DFT results

Within mBEEF, BeZn$_3$TeS$_3$ (Imm2, orthorhombic) (Cm-ordered, unlike-pair fraction 42%) is found to have a calculated energy gap of 1.89 eV.
Ag$_4$ScGaB$_2$S$_8$ (C2, monoclinic) was studied in HSE03, where its calculated energy gap equals 2.54 eV.